First-principles data

DFT (PBEsol) gives ordered Sr₂Pt₂In₀.₅Ga₀.₅Sn₃ [P1, triclinic] a mean nearest-neighbour (NN) distance of gallium for a coordination number of 3 of 2.640 Å.

HISS predicts that NiHf₃Ge₂ (1 0 0) [Pnma, orthorhombic] (10.6 Å thick film) (remark: doubtful: it includes the strain energy of another functional's geometry) has a γ_surf of 2.04 J m-2.

DFT (r2SCAN) predicts that SnHfZn₂O₆ [P2₁/c, monoclinic] (remark: doubtful) has a directional harmonic mean hole mass ⟨1/mh*⟩⁻¹ of 1.560 mₑ.

DFT (r2SCAN) predicts that Al₂Cu₂Co (1 1 0) [I4mm, tetragonal] (6.3 Å thick film) has a density of states within about 0.2 eV of the Fermi energy of 0.405 states/eV per atom and a max. atomic spin moment ms of 1.539 μ_B.